parallel bilayer of GaSe-type AlS on H-MoTe2 in AbA AbbA stacking, sites labeled bottom to top, uppercase for anions and lowercase for cations, strained to the same lattice parameter | HSE06-D3(BJ) on r2SCAN+rVV10 geometries (remark: not checked against measurements; sensitive to the layer spacing, which this method didn't relax) | energy relative to AbA BccB stacking: 113.25 meV per unit cell
bilayer of GaSe-type Ga2SSe (Se-Ga-Ga-S from the bottom) on H-MoTe2 in AbA AbbA stacking, sites labeled bottom to top, uppercase for anions and lowercase for cations, strained to the same lattice parameter | r2SCAN+rVV10 (remark: not checked against measurements) | energy relative to AbA BccB stacking: 70.64 meV per unit cell | interlayer spacing between the facing atomic planes: 4.083 Å | electrostatic potential step (vacuum above minus below): -201.4 mV